NH2_ad on the iridium (111) facet already bearing Cp ligands at a surface density of 1.9 nm⁻², 1.61 nm² cell
functional: rev-vdW-DF2
remark: the layer rearranges into a lower form than its reference
sum of net atomic Bader charges over the adsorbate: -0.25 e
change in work function due to adsorption: -0.22 eV
highest harmonic wavenumber of the adsorbate: 3415 1/cm

RuCl4 on Ru(0001) with 7.9 preadsorbed NH per nm², 1.02 nm² cell
functional: rev-vdW-DF2
sum of net atomic Bader charges over the adsorbate: -1.31 e
change in work function due to adsorption: 1.28 eV
highest harmonic wavenumber of the adsorbate: 303 1/cm

NH2NH adsorbed on F-precovered Mo(321) with 10.8 F atoms per nm², 1.11 nm² cell
functional: rev-vdW-DF2
sum of net atomic Bader charges over the adsorbate: -0.29 e
change in work function due to adsorption: -0.38 eV
highest harmonic wavenumber of the adsorbate: 3378 1/cm